Relaxed structures from a DFT study of the gas-phase ligand exchange Ru(CH3)2Cl2 + Al(CH3)3 → Ru(CH3)3Cl + Al(CH3)2Cl

They can include metastable forms and fragments. Learned potentials proposed many of the starting structures.

A free molecule (2 C, 2 Cl, 6 H and 1 Ru atoms, triplet), relaxed in ωB97X-D3(BJ):
11
pbc="F F F"
Ru -0.632 -0.269 0.776
C -0.048 1.52 0.057
H -0.534 2.307 0.656
H -0.355 1.59 -0.995
H 1.045 1.59 0.144
C 0.439 -1.354 -0.538
H 0.094 -1.113 -1.553
H 1.501 -1.096 -0.423
H 0.275 -2.422 -0.319
Cl 0.792 -0.363 2.473
Cl -2.578 -0.391 -0.278

A free molecule (2 C, 2 Cl, 6 H and 1 Ru atoms, singlet), relaxed in ωB97X-D3(BJ):
11
pbc="F F F"
Ru 0.523 0.506 -0.037
C 0.787 -1.425 -0.36
H 0.495 -1.973 0.554
H 1.845 -1.618 -0.599
H 0.142 -1.725 -1.205
C -1.371 0.859 0.401
H -1.512 1.937 0.585
H -1.991 0.533 -0.452
H -1.632 0.28 1.304
Cl 1.725 1.064 1.703
Cl 0.987 1.561 -1.895

A free molecule (3 C, 1 Cl, 9 H and 1 Ru atoms, singlet), relaxed in ωB97X-D3(BJ):
14
pbc="F F F"
Ru -0.279 0.055 -0.382
C -0.744 1.436 0.955
H -0.092 1.293 1.838
H -1.801 1.331 1.256
H -0.579 2.442 0.532
C -0.575 -1.749 0.377
H 0.077 -1.858 1.265
H -1.631 -1.865 0.676
H -0.316 -2.521 -0.369
C 1.612 0.255 -0.93
H 1.779 1.262 -1.351
H 1.869 -0.508 -1.686
H 2.246 0.117 -0.033
Cl -1.566 0.308 -2.149

The products' complex (1 Al, 5 C, 2 Cl, 15 H and 1 Ru atoms, triplet), relaxed in ωB97X-D3(BJ):
24
pbc="F F F"
Ru -0.09 -0.739 0.917
C 0.894 -2.423 1.458
H 0.275 -3.138 2.019
H 1.377 -2.921 0.603
H 1.682 -2.032 2.13
C -1.429 -0.897 2.43
H -1.579 -1.928 2.782
H -2.396 -0.434 2.18
H -0.957 -0.312 3.244
Cl -0.635 1.7 0.765
Cl 1.918 -0.054 -0.426
Al 0.719 1.763 -1.062
C -0.36 1.248 -2.6
H -0.913 0.309 -2.433
H 0.265 1.103 -3.498
H -1.104 2.026 -2.844
C 1.844 3.346 -0.964
H 2.623 3.338 -1.746
H 2.355 3.424 0.01
H 1.254 4.269 -1.102
C -1.287 -1.799 -0.29
H -1.703 -2.707 0.166
H -0.665 -2.047 -1.166
H -2.089 -1.097 -0.571

An intermediate (1 Al, 5 C, 2 Cl, 15 H and 1 Ru atoms, triplet), relaxed in ωB97X-D3(BJ):
24
pbc="F F F"
Ru -0.029 0.606 1
C 0.9 -0.773 2.193
H 0.83 -0.472 3.248
H 0.455 -1.77 2.064
H 1.958 -0.818 1.889
C -1.702 0.374 2.131
H -1.669 1.199 2.859
H -1.737 -0.587 2.665
H -2.583 0.49 1.482
Cl -1.301 2.085 -0.787
Cl 0.929 2.335 2.066
Al -0.012 0.476 -1.54
C -0.741 -1.095 -0.238
H 0.027 -1.813 -0.573
H -1.524 -1.02 -1.022
H -1.281 -1.577 0.583
C 1.838 0.697 -0.85
H 2.215 0.822 0.177
H 2.182 1.6 -1.385
H 2.369 -0.178 -1.264
C -0.248 -0.065 -3.384
H 0.239 -1.033 -3.592
H -1.313 -0.16 -3.652
H 0.195 0.677 -4.069

The reactants' complex (1 Al, 5 C, 2 Cl, 15 H and 1 Ru atoms, triplet), relaxed in ωB97X-D3(BJ):
24
pbc="F F F"
Ru -0.196 -0.045 1.08
C -1.861 -0.805 1.964
H -1.878 -0.589 3.041
H -2.726 -0.345 1.466
H -1.876 -1.892 1.794
C -0.487 1.669 2.146
H -1.554 1.921 2.22
H -0.065 1.507 3.149
H 0.055 2.48 1.636
Cl 1.142 -1.073 2.511
Cl -1.444 1.066 -0.666
Al 0.446 0.007 -1.476
C 0.535 0.027 -3.417
H -0.357 -0.435 -3.87
H 1.415 -0.527 -3.786
H 0.61 1.056 -3.807
C 1.824 0.969 -0.406
H 2.776 0.48 -0.681
H 1.849 2.007 -0.781
H 1.873 1.055 0.695
C 0.005 -1.814 -0.703
H -0.876 -2.131 -1.285
H -0.106 -2.264 0.295
H 0.897 -2.323 -1.119
